Computed values

When a free-standing 2D crystal of AgF<sub>2</sub> (silver difluoride) is calculated with HSE06 (remark: doubtful: this k-mesh is coarse for a metal), the work function is 7.54 eV.

We ran LDA+SOC on a free-standing 2D crystal of GeSc<sub>2</sub>SeTe<sub>3</sub> (both in-plane lattice constants changed by -0.5%) (remark: doubtful) and found that its work function is 4.92 eV.

When a free-standing 2D crystal of ReMoSe<sub>4</sub> is calculated with r2SCAN, the work function is 4.42 eV.

We ran r²SCAN+rVV10 on a free-standing 2D crystal of W<sub>2</sub>NbS<sub>5</sub>Se (remark: doubtful) and found that its work function is 5.72 eV.

We ran PBEsol on a free-standing 2D crystal of MoS<sub>2</sub> (molybdenum(IV) sulfide) (both in-plane lattice constants changed by -2%) and found that its work function is 5.56 eV.

When a sheet of MnFePBr is calculated with rSCAN (remark: doubtful), the work function is 5.49 eV.

When a free-standing 2D crystal of TaWS<sub>3</sub>Se (uniaxial strain ε<sub>yy</sub> = +2%, y in-plane and ⊥ shortest lattice vector) is calculated with PBEsol (remark: doubtful), the work function is 5.68 eV.

We ran PBE on a sheet of CrNbTe4 (+4% biaxial strain in its plane) and found that its work function is 4.86 eV.